Simulation summary

r2SCAN run on Ge5SSe3Te(11-20) in R3m, #160, slab thickness = 4.0 Å finished: electron affinity (EA) = 3.92 eV